First-principles data

gas-phase dissociation V(NEtMe) → V + NEtMe; r²SCAN-D4//ωB97X-D3(BJ) (remark: not checked against measurements; a ground state's spin is unsure); BDE at 0 K: 3.47 eV